Q: What does mBEEF give for the (010) face of orthorhombic Cd₂HgTe₃ [Pmn2₁] (13.8 Å film)?
A: The electron affinity χ is 4.31 eV.

Q: What does HSE give for the (100) face of tetragonal Hg₂ZnTe₃ [I4̄m2] (9.0 Å film)?
A: The electron affinity χ is 3.88 eV.

Task: estimate the r²SCAN result for the (112̄0) face of trigonal MgCuAs [P3m1] (4.1 Å film).
Answer: ionization potential 4.80 eV

Task: estimate the HSEsol result for rhombohedral Y₂O₃ [R3̄c].
Answer: computed bandgap energy 6.00 eV
Experiment gives Y2O3 (Ia-3) a band gap of 5.6 eV (approximate value).